DFT results

Cd2STe in P-4m2, +1.5% biaxial strain in the (001) plane, other dimensions held / PET-OMat-S (machine-learned potential) / energy relative to the unstrained structure: 3.878 meV per atom / half-trace of the in-plane stress tensor (compression negative): 1.287 GPa
body-centered cubic Li, ε_biax = -2.25% in the (111) plane / PET-OMat-S (machine-learned potential) / energy relative to the unstrained structure: 1.875 meV per atom / half-trace of the in-plane stress tensor (compression negative): -0.668 GPa
Zn2SeTe in P-4m2, -1.2% biaxial strain in the (001) plane / r2SCAN+D4 / energy relative to the unstrained structure: 1.666 meV per atom / half-trace of the in-plane stress tensor (compression negative): -0.954 GPa
B19 MoPt, ε_biax = +0.75% in the (010) plane / MEAM (force field) / energy relative to the unstrained structure: 2.579 meV per atom / half-trace of the in-plane stress tensor (compression negative): 3.600 GPa
α-quartz SiO2 in P3121, +1.2% uniaxial strain along [0001] / GGA-PBEsol / energy relative to the unstrained structure: 0.377 meV per atom / uniaxial stress σ (positive in tension): 1.073 GPa
tetragonal Ge2 Si1 in I4_1/amd, No. 141, ε_biax = +2% in the (001) plane / PET-OMAD-S (machine-learned potential) / energy relative to the unstrained structure: 6.208 meV per atom / half-trace of the in-plane stress tensor (compression negative): 2.249 GPa
rock-salt BaTe in Fm-3m, +0.75% uniaxial strain along [001] / r2SCAN meta-GGA / energy relative to the unstrained structure: 0.429 meV per atom / uniaxial stress σ (positive in tension): 0.511 GPa
rutile GeO2 in P42/mnm, +4.5% biaxial strain in the (100) plane / PET-OMAD-S (machine-learned potential) / energy relative to the unstrained structure: 44.76 meV per atom / half-trace of the in-plane stress tensor (compression negative): 16.37 GPa
tetragonal Al1 N2 Sc1 in P-4m2, No. 115, ε_biax = +1% in the (001) plane / GGA-PBE / energy relative to the unstrained structure: 1.292 meV per atom / half-trace of the in-plane stress tensor (compression negative): 1.692 GPa
tetragonal Ge1 Si2 Sn1 in P-4m2, No. 115, ε_biax = +2% in the (001) plane / DFT-LDA / energy relative to the unstrained structure: 7.030 meV per atom / half-trace of the in-plane stress tensor (compression negative): 2.323 GPa
bct In, uniaxial [100] strain of -2.4% / PBE+D3 (remark: doubtful: the k-mesh, or the interpolation on it, may be too coarse) / energy relative to the unstrained structure: 0.804 meV per atom / uniaxial stress σ (positive in tension): -0.631 GPa
In1 P1, (001) in-plane biaxial strain of +1.5%, no out-of-plane cell relaxation / RPBE / energy relative to the unstrained structure: 4.124 meV per atom / half-trace of the in-plane stress tensor (compression negative): 1.720 GPa
tetragonal Sb2 Ti1 in I4/mcm, No. 140, ε_biax = +1% in the (001) plane / vdW-DF2 / energy relative to the unstrained structure: 2.199 meV per atom / half-trace of the in-plane stress tensor (compression negative): 1.123 GPa
tetragonal Hg1 Na2 O2 in I4/mmm, No. 139, ε_biax = -1.5% in the (001) plane / PBE+D3 / energy relative to the unstrained structure: 1.576 meV per atom / half-trace of the in-plane stress tensor (compression negative): -1.248 GPa
Ga1 Sb1, uniaxial [111] strain of +2.25% / r2SCAN meta-GGA / energy relative to the unstrained structure: 4.267 meV per atom / uniaxial stress σ (positive in tension): 2.226 GPa
hexagonal diamond Si, uniaxial [11-20] strain of +1.5% / SCC-DFTB (tight binding) / energy relative to the unstrained structure: 2.265 meV per atom / uniaxial stress σ (positive in tension): 2.368 GPa
N1 Ti1, uniaxial [111] strain of +0.8% / MEAM (force field) / energy relative to the unstrained structure: 0.872 meV per atom / uniaxial stress σ (positive in tension): 3.662 GPa
tetragonal Al1 B2 N2 P1 in I-4m2, No. 119, uniaxial [100] strain of -3.6% / PET-MAD-S 1.6 (machine-learned potential) / energy relative to the unstrained structure: 14.94 meV per atom / uniaxial stress σ (positive in tension): -14.11 GPa
tetragonal Al1 N3 Sc2 in I4/mmm, No. 139, uniaxial [001] strain of +3% / PET-OMAD-S (machine-learned potential) / energy relative to the unstrained structure: 8.495 meV per atom / uniaxial stress σ (positive in tension): 8.361 GPa
W, (001) in-plane biaxial strain of -3%, no out-of-plane cell relaxation / GFN1-xTB (tight binding) / energy relative to the unstrained structure: 68.69 meV per atom / half-trace of the in-plane stress tensor (compression negative): -23.53 GPa
hexagonal Ge1 Si1 in P-6m2, No. 187, ε_biax = -3.6% in the (10-10) plane / SevenNet-l3i5 (machine-learned potential) / energy relative to the unstrained structure: 24.99 meV per atom / half-trace of the in-plane stress tensor (compression negative): -5.179 GPa
orthorhombic B1 N1 in Fmm2, No. 42, ε_biax = +1.5% in the (010) plane / GFN1-xTB (tight binding) / energy relative to the unstrained structure: 13.37 meV per atom / half-trace of the in-plane stress tensor (compression negative): 14.86 GPa
rhombohedral Al1 In1 N2 in R-3m, No. 166, +2.25% [1-100]/[0001] shear strain / PET-OMAD-S (machine-learned potential) / energy relative to the unstrained structure: 1.961 meV per atom / τ: 2.693 GPa
antifluorite K2Te, uniaxial [001] strain of +2% / PET-OMat-S+D3(BJ) (machine-learned potential) / energy relative to the unstrained structure: 1.106 meV per atom / uniaxial stress σ (positive in tension): 0.399 GPa